First-principles data

At the PBEsol level, a (010) surface slab of CoNiSi2 (about 12 Å thick, orientation given in the ordered crystal's axes, with ruthenium in place of the outermost cobalt) shows a work function Φ of 4.3 eV.

According to PBEsol, the (110) facet of L10 NiFe (3.5 Å thick) has a work function Φ of 4.8 eV.

According to PBE, the (11-20) facet of VGe2Sb (space group R3m, rhombohedral) (5.5 Å thick) has a work function Φ of 4.2 eV.

At the r2SCAN+rVV10 level, a 2D sheet of VSnS3Se (space group P21/m, monoclinic) (thickness 1 layer) (remark: doubtful) shows a work function Φ of 6.0 eV.

According to r2SCAN+SOC, the (110) facet of Li2AuGa (space group F-43m, cubic) (8.7 Å thick) has a work function Φ of 3.9 eV.

At the PBEsol level, the (11-20) facet of NiAl3 (space group R-3m, rhombohedral) (5.7 Å thick) shows a work function Φ of 4.1 eV.

At the r²SCAN level, the (11-20) facet of PtSeTe (space group P3m1, trigonal) (7.8 Å thick) shows a work function Φ of 5.1 eV.

According to PBE, the (10-10) surface of Zr2TiN3 (space group P-3m1) (10.9 Å film) has a work function Φ of 3.0 eV.

At the r²SCAN level, a (110) film of ScAg (about 7 Å thick, with Lu for the outermost Sc) shows a work function Φ of 3.7 eV.

According to RPBE, a 2D sheet of HfVO4 has a work function Φ of 6.0 eV.

According to PBEsol, a (11-20) surface slab of CoPd (approximately 8 Å thick, with Fe on the outermost Pd sites) has a work function Φ of 4.2 eV.

According to PBEsol, the (11-20) facet of Co2PBr (space group P-6m2, hexagonal) (8.1 Å thick) has a work function Φ of 4.9 eV.